First-principles data

BC8 Sn by GFN1-xTB (tight binding) -> energy relative to the diamond structure 62.12 meV/atom
beta-tin Si [I41/amd, #141] by MACE-MPA-0 (machine-learned potential) -> energy relative to the diamond structure 283.5 meV/atom